Simulation summary

According to transition-state theory on HSE06-D3(BJ)//r²SCAN+rVV10, the etch step (*CH2)Si(CH3)3 + HF(g) → *CH3 + SiF(CH3)3(g) (HF breaking the last Si-C back bond) on α-cristobalite SiO2(101) with 4.9 single silanols per nm² (1.63 nm² cell) (remark: r2SCAN+rVV10 missed its lab check on barriers) has a log base 10 of the number of barrier crossings per second per open site from the gas at 25 °C and 1 Torr of -14.1, a log base 10 of the number of barrier crossings per second per open site from the gas at 250 °C and 1 Torr of -7.2, a log base 10 of the number of barrier crossings per second per open site from the gas at 600 °C and 1 Torr of -3.5, a log10 of the rate constant in s⁻¹ for reaction from the adsorbed state at 25 °C of -13.1, a log10 of the rate constant in s⁻¹ for reaction from the adsorbed state at 250 °C of -2.1 and a log10 of the rate constant in s⁻¹ for reaction from the adsorbed state at 600 °C of 3.7.